Computed values

DFT (r2SCAN) run on low-density amorphous InGaZnO4 (5.24 g/cm³), O atom (bonded to 1 In, 1 Ga and 1 Zn; 3.58 Å from the defect) at interstitial H (charge -1; as a hydroxyl; nearest metals Ga at 2.4 Å, Zn at 2.5 Å, Zn at 2.5 Å, In at 2.6 Å and In at 3.1 Å) (remark: such values missed their lab check; a learned potential made the glass; metals trap two of the electrons, and in HSE06 such forms are almost never as stable as charge +1; includes a lasting rearrangement of the glass) finished: nuclear quadrupole coupling constant C_Q of ¹⁷O = 3.95 MHz, η (EFG) = 0.44